When SiH<sub>2</sub>I<sub>2</sub>* ⟶ SiH<sub>2</sub>I* + I* on a 7.6 nm⁻² Si-precovered, Si-terminated IrSi(011) surface (b < a < c) (cell cross-section 1.57 nm^2) is calculated with rev-vdW-DF2 (remark: DFT didn't follow the whole path), the d<sub>TS</sub>(Si-I), breaking bond is 2.52 Å, the imaginary frequency of the transition state (magnitude, rigid slab) is 72 1/cm, the q<sub>ads</sub>(TS), net Bader charge is -0.07 e and the ZPE difference between transition state and initial state is -0.01 eV.
We ran rev-vdW-DF2 on the dissociation of SiFI<sub>2</sub>* into SiFI* and I* on the Si-terminated HfSi(210) surface (lattice parameters b < c < a) and found that its d<sub>TS</sub>(Si-I), breaking bond is 3.38 Å, its imaginary frequency of the transition state (magnitude, rigid slab) is 63 1/cm, its q<sub>ads</sub>(TS), net Bader charge is -0.82 e and its ZPE difference between transition state and initial state is -0.01 eV.